Task: estimate the PBEsol result for Rb₂InBiI₆ [R3̄].
Answer: lowest optical phonon at the zone centre (negative if imaginary) 22.66 cm⁻¹